Sc3SnB in Pm-3m, No. 221, (310) slab by r²SCAN → E_surf 1.69 J/m2
GdFe4B in P6/mmm, No. 191, (11-22) slab by r²SCAN → E_surf 2.12 J/m2
CuGeAsTe in R3m, (10-14) surface by r²SCAN → E_surf 0.46 J/m2
MgAuSb in F-43m, No. 216, (100) slab by r²SCAN → E_surf 0.68 J/m2
LiTlCdSe3 in Cm, (31-1) surface by r2SCAN+rVV10 → E_surf 0.52 J/m2
ZrFe6Ge6 in P6/mmm, No. 191, (10-11) slab by r²SCAN → E_surf 1.45 J/m2
Sc7Rh2Se2 in Imm2, No. 44, (013) slab by r²SCAN → E_surf 1.08 J/m2
ScHf5Si4 in Amm2, (120) surface by r²SCAN → E_surf 2.10 J/m2
PbGeTe2 in Pm, No. 6, (111) slab by r2SCAN+rVV10 → E_surf 0.36 J/m2
Hf2CuSi4 in Cmcm, No. 63, (131) slab by r2SCAN+rVV10 → E_surf 2.14 J/m2
ScTaRu2 in Fm-3m, No. 225, (221) slab by PBEsol → E_surf 2.80 J/m2
SrNi2F6 in P-31m, No. 162, (11-20) slab by r²SCAN → E_surf 0.74 J/m2